DFT results

When tetragonal RbPb<sub>2</sub>I<sub>5</sub> (No. 140) (P = 4 GPa) is calculated with PBEsol (remark: doubtful), the directionally averaged hole effective mass (harmonic mean) is 0.814 m₀.
When orthorhombic Ga<sub>5</sub>AlP<sub>6</sub> (No. 21) (+2.4% biaxial strain parallel to (001), zero out-of-plane strain) is calculated with PBEsol+D3(BJ), the directionally averaged hole effective mass (harmonic mean) is 0.226 m₀, the elastic strain energy is 13.94 meV per atom and the mean in-plane stress σ<sub>∥</sub> (positive = tensile) is 4.476 GPa.
We ran PBE on orthorhombic InAl<sub>2</sub>N<sub>3</sub> (No. 36) (biaxially strained by +2% in the (001) plane) and found that its directionally averaged hole effective mass (harmonic mean) is 0.555 m₀, its elastic strain energy is 10.47 meV per atom and its mean in-plane stress σ<sub>∥</sub> (positive = tensile) is 6.793 GPa.
We ran PBEsol on orthorhombic HfSnO<sub>4</sub> (No. 65) (uniaxial strain ε = +2% along [010]) and found that its directionally averaged hole effective mass (harmonic mean) is 1.713 m₀, its elastic strain energy is 5.755 meV per atom and its uniaxial normal stress (compression negative) is 7.713 GPa.